DFT results

NbSSe (P-6m2) by DFT-LDA (remark: doubtful) -> average DOS within approximately ±0.4 eV of the Fermi level 0.706 states/eV per atom
lithium hexafluoroferrate (P-31m), substitutional O on the F site (O_F), 16.7% O by HSE06 hybrid DFT -> computed E_gap (HOMO-LUMO) 3.382 eV, total magnetic moment per cell 4 μ_B, largest atomic spin magnetic moment 3.368 μ_B
β-TaNO (P21/c), (001) surface, 7.7 Å film by r2SCAN meta-GGA -> ionization potential 7.1 eV
GeSi2 (P3m1) by GFN1-xTB (tight binding) -> computed largest spacing between adjacent energy levels near the Fermi level 0.376 eV, computed E_gap (HOMO-LUMO) 0.376 eV
Mg8SiGe3 (Pm-3m) by DFT (PBE) -> polycrystalline shear modulus in the Voigt-Reuss-Hill approximation 43.77 GPa, Young's modulus E in the Hill approximation 102.4 GPa, maximum zone-centre vibrational frequency of the computational cell 328.3 cm⁻¹, ΔE_mix vs. Fm-3m Mg2Ge and Fm-3m Mg2Si 0.150 meV/atom, Voigt-Reuss-Hill Poisson ratio ν_VRH 0.170, polycrystalline longitudinal elastic wave velocity vl 6.279 km s⁻¹
Cd3SeTe2 (Imm2), (100) surface, 4.5 Å film by HSE06@PBE -> EA 3.2 eV
calcium manganite (Pnma), (100) slab, 7.9 Å film by DFT (PBEsol) (remark: not the ground state) -> ionization potential 5.5 eV
PaSO (F-43m) by DFT (PBEsol) -> density 8.749 g cm⁻³, average nearest-neighbor distance 2.581 Å, average nearest-neighbor distance around O (CN = 4) 2.581 Å, average nearest-neighbor distance around S (CN = 4) 2.581 Å; vs measured: PaSO (P4/nmm): density 9.44 g/cm³ (X-ray)